1. ordered InP<sub>0.375</sub>Sb<sub>0.625</sub> in Cm, no. 8, ordered Cm structure with 42% unlike-atom pairs: r2SCAN50 computed E<sub>g</sub>^dir 2.318 eV